DFT results

When an F atom (bonded to B) of intact adsorbed BF3 on amorphous HfO2 with 6.7 F per nm² (coverage 0.84 per nm²) is calculated with r2SCAN ΔSCF on r2SCAN+rVV10 geometries (remark: not checked against measurements; one small patch, and a learned potential made the glass; the surface is metastable, as it has a lower form), the F 1s BE shift (reference: F attached to B in BF3 vapor) is -3.02 eV, the initial-state contribution to the F 1s core-level shift relative to F bonded to B in gas-phase BF3 is -1.49 eV and the final-state effect on the F 1s core-electron binding energy shift from F bonded to B in gaseous BF3 is -1.53 eV.
We ran r2SCAN ΔSCF on r2SCAN+rVV10 geometries on an F atom (bonded to 2 Ta of the surface) of reacted NF3 (split into N (on Ta) and 3 × F (on Ta)) on bare Ta(110) slab (θ = 0.81 nm⁻²) (remark: not checked against measurements; other products may be lower) and found that its BE(F 1s) + Φ(adsorbate-free surface) − BE(F 1s, F bonded to N in NF3 gas) is -5.16 eV, its F 1s BE shift, initial-state part (adsorbate-free surface WF added, reference: F bonded to N in gas-phase NF3) is -1.54 eV and its electronic relaxation part of the work-function-corrected fluorine 1s XPS shift vs. F attached to N in NF3 vapour (Φ of the adsorbate-free surface added) is -3.62 eV.
We ran PBEsol ΔSCF on r2SCAN+rVV10 geometries on an F atom (bonded to Ta, and to Al of the surface) of intact adsorbed TaF5 on clean (110)-oriented RuAl surface (θ = 1.00 nm⁻²) (remark: not checked against measurements) and found that its ΔE_B(F 1s) + Φ(adsorbate-free surface), relative to the average over 5 F bonded to Ta in gaseous TaF5 is -3.55 eV.
When an F atom (bonded to In of the surface; accepting 2 H bonds from O) of reacted HF (split into F (on In) and H (on O)) on hydroxylated cubic bixbyite In2O3(111) (3.4 bridging OH/nm²) (θ = 0.56 nm⁻²) is calculated with r2SCAN ΔSCF on r2SCAN+rVV10 geometries (remark: not checked against measurements; other products may be lower), the F 1s BE shift (reference: F attached to H in HF vapor) is -6.49 eV, the initial-state contribution to the F 1s core-level shift relative to F bonded to H in gas-phase HF is -2.77 eV and the final-state effect on the F 1s core-electron binding energy shift from F bonded to H in gaseous HF is -3.72 eV.
We ran RPBE ΔSCF on r2SCAN+rVV10 geometries on an F atom (in F4Ta; bonded to Ta; one of 2 alike) of reacted TaF5 (split into F4Ta (on Si and Ti) and F (on Ti)) on bare C54-TiSi2(001) (coverage 0.64 per nm²) (remark: not checked against measurements; the thin slab distorts; the surface is metastable, as it has a lower form; other products may be lower) and found that its ΔE_B(F 1s) + Φ(adsorbate-free surface), relative to the average over 5 F bonded to Ta in gaseous TaF5 is -4.66 eV.
When an F atom (bonded to C; one of 6 alike) of intact adsorbed hexafluorobutadiene on bare Ir(111) slab (θ = 0.98 nm⁻²) is calculated with r2SCAN ΔSCF on r2SCAN+rVV10 geometries (remark: not checked against measurements), the ΔE_B(F 1s) + Φ(adsorbate-free surface), relative to the average over 6 F bonded to C in gaseous C4F6 is -3.69 eV, the initial-state part of the F 1s shift (relative to F bonded to C in gaseous C4F6, a mean over 6 such atoms, after adding the adsorbate-free surface's work function) is -1.08 eV and the final-state (screening) part of the F 1s shift (relative to F bonded to C in gaseous C4F6, a mean over 6 such atoms, after adding the adsorbate-free surface's work function) is -2.61 eV.
When an F atom (bonded to B; one of 3 alike) of intact adsorbed BF3 on hydroxylated anatase TiO2(001) slab with 4.7 terminally bound OH per nm² of surface (θ = 0.78 nm⁻²) is calculated with PBEsol ΔSCF on r2SCAN+rVV10 geometries (remark: not checked against measurements; the real surface's full reconstruction is left out), the F 1s BE shift (reference: F attached to B in BF3 vapor) is -3.71 eV.
We ran HSE06 ΔSCF on r2SCAN geometries on Nb on Zr's site next to interstitial F in monoclinic ZrO2 (P21/c) (charge 0, atom: F with 4 Zr at 2.15 to 2.74 Å and 7 O at 2.30 to 2.73 Å, part of the defect) (remark: such values missed their lab check, which had only other elements) and found that its F 1s core-level shift with respect to F_O in the +1 charge state is -2.05 eV.
We ran HSE06 ΔSCF on r2SCAN+rVV10 geometries on an F atom (bonded to Si of the surface; F-surface Si 1.61 Å) of reacted XeF2 (split into Xe (with no bond to the surface) and 2 × F (on Si)) on Si(111):Cl with a single Cl on every topmost Si atom (θ = 0.87 nm⁻²) (remark: not checked against measurements; other products may be lower) and found that its F 1s BE shift (reference: F attached to Xe in XeF2 vapor) is -0.87 eV.
We ran HSE06 ΔSCF on r2SCAN geometries on a fluorine dopant on an oxygen site adjacent to a nitrogen dopant on an oxygen site in hexagonal lanthanum(III) oxide (charge -2, on the O site with 6 La at 2.73 Å and the O site with 4 La at 2.37 to 2.45 Å, atom: F with 6 La at 2.70 to 2.98 Å, 5 O at 2.96 to 3.10 Å and 1 N at 3.11 Å, part of the defect) (remark: such values missed their lab check, which had only other elements; less sure, as charge may have moved towards the hole) and found that its F 1s core-level shift with respect to F_O in the +1 charge state is -0.55 eV.
When an F atom (in a molecule with no bond to the surface; bonded to Cl; accepting an H bond from O; one of 2 alike) of intact adsorbed ClF3 on amorphous SiO2 surface with OH at an areal density of 4.1 nm⁻² (θ = 0.69 nm⁻²) is calculated with r2SCAN ΔSCF on r2SCAN+rVV10 geometries (remark: not checked against measurements; one small patch, and a learned potential made the glass; the surface is metastable, as it has a lower form), the gas-phase-referenced F 1s CLS (ClF3, F bonded to Cl, F–Cl 1.71 Å) is -1.39 eV, the initial-state part of the F 1s shift (relative to F bonded to Cl in gaseous ClF3, F-Cl 1.71 Å) is -0.16 eV and the final-state (screening) part of the F 1s shift (relative to F bonded to Cl in gaseous ClF3, F-Cl 1.71 Å) is -1.23 eV.
When F on O's site next to Si on Hf's site in HfSiO4 (I41/amd) (charge -1, atom: F with 1 Si at 1.62 Å and 1 Hf at 2.36 Å, part of the defect) is calculated with PBEsol ΔSCF on r2SCAN geometries (remark: such values missed their lab check, which had only other elements), the F 1s core-level shift with respect to F_O in the +1 charge state is -1.60 eV.
When an F atom (in F5W; bonded to W) of the adsorbed product of the step O-H* + WF6 → O-WF5* + HF on rutile SnO2(110) bearing terminal and bridging OH at 4.7 and 4.7 nm⁻² respectively (θ = 0.78 nm⁻²) is calculated with PBEsol ΔSCF on r2SCAN+rVV10 geometries (remark: not checked against measurements; the product may have lower forms; less sure, as electrons probably drifted into a level that the hole pulls down), the F 1s BE shift (reference: F attached to W in WF6 vapor) is -3.18 eV.
When a fluorine dopant on an oxygen site adjacent to a fluorine dopant on an oxygen site in cubic scandium(III) oxide (Ia-3, cubic) (charge -2, atom: F with 3 Sc at 2.13 to 2.19 Å, 1 F at 2.38 Å and 3 O at 2.40 to 2.74 Å, part of the defect) is calculated with HSE06 ΔSCF on r2SCAN geometries (remark: such values missed their lab check, which had only other elements), the F 1s core-level shift with respect to F_O in the +1 charge state is -2.58 eV.
We ran PBEsol ΔSCF on r2SCAN+rVV10 geometries on an F atom (bonded to Ga of the surface) of reacted ClF3 (split into Cl (on As and In), F (on Ga), F (on In) and F (on Ga and In)) on bare In0.5Ga0.5As(110) (coverage 0.69 per nm²) (remark: not checked against measurements; the alloy is an ordered stand-in; other products may be lower) and found that its F 1s chemical shift referenced to gas-phase ClF3, mean of 3 F bonded to Cl is -4.81 eV.
When an antimony dopant on a silicon site adjacent to a fluorine interstitial in zinc-blende Si0.5Ge0.5 (an ordered alloy, charge 0, atom: F with 1 Si at 1.85 Å, part of the defect) is calculated with PBEsol ΔSCF on r2SCAN geometries (remark: such values missed their lab check, which had only other elements; one k-point can split like atoms by about 0.3 eV), the F 1s core-level binding energy shift relative to interstitial F in charge state -1 is 0.33 eV.
When an F atom (in C5HF6O2; bonded to C; one of 6 alike) of reacted hexafluoroacetylacetone (enol) (split into C5HF6O2 (on Zn) and H (on O)) on hydroxylated wurtzite ZnO(10-10) bearing terminal OH, bridging OH and H2O at 3.0, 3.0 and 3.0 per nm² respectively (θ = 0.75 nm⁻²) is calculated with PBEsol ΔSCF on r2SCAN+rVV10 geometries (remark: not checked against measurements; other products may be lower), the ΔE_B(F 1s) vs. F bonded to C in gas-phase Hhfac, mean of 6 alike atoms is -1.47 eV.
We ran HSE06 ΔSCF on r2SCAN+rVV10 geometries on an F atom (bonded to C; F-C 1.36 Å; one of 3 alike) of intact adsorbed hexafluorobutadiene on clean (10-10)-oriented AlN surface (θ = 1.08 nm⁻²) (remark: not checked against measurements; at best metastable, as a reacted form is lower) and found that its F 1s chemical shift referenced to gas-phase C4F6, mean of 3 F bonded to C is -2.95 eV.
We ran r2SCAN ΔSCF on r2SCAN+rVV10 geometries on an F atom (in F5W; bonded to W; F-W 1.86 Å) of reacted WF6 (split into F5W (on Ga and O) and F (on Ga)) on bare (010) β-Ga2O3 (θ = 0.73 nm⁻²) (remark: not checked against measurements; the surface is metastable, as it has a lower form; other products may be lower; less sure, as electrons probably drifted into a level that the hole pulls down) and found that its F 1s BE shift (reference: F attached to W in WF6 vapor) is -2.74 eV and its final-state effect on the F 1s core-electron binding energy shift from F bonded to W in gaseous WF6 is -1.38 eV.
We ran r2SCAN ΔSCF on r2SCAN+rVV10 geometries on an F atom (bonded to Si of the surface; one of 3 alike) of reacted NF3 (split into N (on N) and 3 × F (on Si)) on bare (0001) β-Si3N4 (θ = 0.67 nm⁻²) (remark: not checked against measurements; the surface is metastable, as it has a lower form; other products may be lower) and found that its F 1s BE shift (reference: F attached to N in NF3 vapor) is -3.29 eV, its initial-state contribution to the F 1s core-level shift relative to F bonded to N in gas-phase NF3 is -2.14 eV and its final-state effect on the F 1s core-electron binding energy shift from F bonded to N in gaseous NF3 is -1.15 eV.
We ran r2SCAN ΔSCF on a boron dopant on a magnesium site adjacent to a fluorine dopant on an oxygen site in rock-salt magnesium monoxide (charge +2, atom: F with 5 Mg at 2.08 to 2.20 Å, part of the defect) (remark: such values missed their lab check, which had only other elements) and found that its F 1s core-level shift with respect to F_O in the +1 charge state is -0.15 eV, its initial-state contribution to the F 1s core-level shift relative to substitutional F on the O site in charge state +1 is -0.26 eV and its final-state contribution to the F 1s core-level shift relative to F on the O site in charge state +1 is 0.11 eV.
When an F atom (bonded to B, and to Ta of the surface; one of 2 alike) of intact adsorbed BF3 on clean, distorted cubic TaN(100) surface (θ = 0.65 nm⁻²) is calculated with r2SCAN ΔSCF on r2SCAN+rVV10 geometries (remark: not checked against measurements; the thin slab distorts; the surface is metastable, as it has a lower form; the slab is probably too thin, so it may be 0.4 eV off), the BE(F 1s) + Φ(adsorbate-free surface) − BE(F 1s, F bonded to B in BF3 gas) is -4.48 eV, the F 1s BE shift, initial-state part (adsorbate-free surface WF added, reference: F bonded to B in gas-phase BF3) is -1.04 eV and the electronic relaxation part of the work-function-corrected fluorine 1s XPS shift vs. F attached to B in BF3 vapour (Φ of the adsorbate-free surface added) is -3.44 eV.
We ran PBEsol ΔSCF on r2SCAN+rVV10 geometries on an F atom (bonded to 3 Co of the surface; one of 2 alike) of reacted SF4 (split into F2S (on Co) and 2 × F (on Co)) on bare Co(0001) slab (θ = 1.19 nm⁻²) (remark: not checked against measurements; other products may be lower) and found that its ΔE_B(F 1s) + Φ(adsorbate-free surface), relative to the average over 4 F bonded to S in gaseous SF4 is -4.94 eV.
We ran HSE06 ΔSCF on r2SCAN+rVV10 geometries on an F atom (bonded to Ti) of intact adsorbed TiF4 on clean α-Al2O3(0001) (θ = 0.73 nm⁻²) (remark: not checked against measurements; partly dissociated, with a bond stretched by over 18%; less sure, as electrons probably drifted into a level that the hole pulls down) and found that its F 1s BE shift (reference: F attached to Ti in TiF4 vapor) is -3.35 eV.
When an F atom (bonded to C; F-C 1.36 Å; one of 2 alike) of intact adsorbed hexafluorobutadiene on clean (10-10)-oriented GaN surface (θ = 1.01 nm⁻²) is calculated with HSE06 ΔSCF on r2SCAN+rVV10 geometries (remark: not checked against measurements), the gas-phase-referenced F 1s CLS (C4F6, F bonded to C, F–C 1.35 Å) is -3.24 eV.